Calculated properties

compound & symmetry & case & functional & result \\
\hline
orthorhombic Ag$_{2}$HgGeTe$_{2}$S$_{2}$ & #31 & - & r²SCAN+rVV10 & magnetization M 0.00 μB per atom \\
O'-form P$_{2}$O$_{5}$ & - & scheme: MBD-FI, parts: layers & HSE06+TS (on r²SCAN+rVV10's structures) & interlayer binding energy at the HSE06+TS level 38.0 meV/Å² \\
orthorhombic indium aluminum nitride In$_{2}$AlN$_{3}$ & #36 & - & DFT-r2SCAN & shear elastic modulus 77 GPa; E 200 GPa \\
orthorhombic GaOF & #31 & - & derived from HSE06, and from the study of self-trapping (r²SCAN, with the carrier's self-interaction removed), with any spin-orbit correction & calculated E$_{g}$ (incl. any SOC shift) − STH level depth 1.89 eV \\
tetragonal hafnium ruthenium carbide Hf$_{4}$Ru$_{12}$C$_{3}$ & #123 & - & DFT-r2SCAN & density 12.47 g/cm3; E$_{compound}$ − E$_{competing}$ phases 64 meV/atom; cohesive energy E$_{c}$ 6.89 eV per atom; DOS(E$_{F}$) 0.52 per eV per atom \\
monoclinic yttrium carbide Y$_{4}$C$_{7}$ & #14 & interstitial hydrogen atom ($\mathrm{H_{i}}$) & the study of a defect (r²SCAN, against HSE06's band edges) & defect formation energy at mid-gap under the most favorable growth conditions -0.09 eV \\
tetragonal BaO$_{2}$ & #139 & substitutional phosphorus impurity at the oxygen site (PO) & the study of a defect (r²SCAN, along one configuration coordinate) & defect emission linewidth (FWHM) at T = 300 K 0.61 eV; Huang-Rhys factor of the defect 12.2 \\
triclinic Li$_{2}$Cu$_{5}$Si$_{4}$O$_{14}$ & #2 & - & r²SCAN+U & magnetization M 0.00 μB per atom \\
Sm2Ta3O8S2 & Pbam & - & DFT-r2SCAN & bulk modulus B 157 GPa \\
rhombohedral ZnS$_{2}$O$_{6}$F$_{2}$ & #148 & - & DFT-r2SCAN & volume per atom 13.9 Å3/atom \\
monoclinic barium sulfide BaS$_{2}$ & #15 & - & r²SCAN+rVV10 & bulk modulus B 40 GPa \\
La3Ge5 & Fdd2 & (101) surface & DFT-r2SCAN & specific surface energy 0.81 J m⁻² \\